DFT results

gallium(III) arsenide, substitutional copper on the gallium site by DFT-HSE06 → Cu–As nearest-neighbour bond length for charge 0 2.35 Å, magnitude of the Cu displacement from its lattice site for defect charge 0 0.01 Å, Cu–As nearest-neighbour bond length for charge -1 2.36 Å, magnitude of the Cu displacement from its lattice site for defect charge -1 0.01 Å, Cu–As nearest-neighbour bond length for charge -2 2.35 Å, magnitude of the Cu displacement from its lattice site for defect charge -2 0.03 Å
zinc-blende AlAs (F-43m), interstitial Cu by DD-RSH-CAM → Cu–As nearest-neighbour bond length for charge +1 2.48 Å